DFT results

MgCdS2 (Pm) by r2SCAN => theoretical density 3.232 g/cc, mean nearest-neighbour distance 2.467 Å, lattice constant a 6.884 Å, lattice constant b 4.364 Å, cell parameter along the c axis 7.103 Å, lattice angle β of the conventional cell 104.8 deg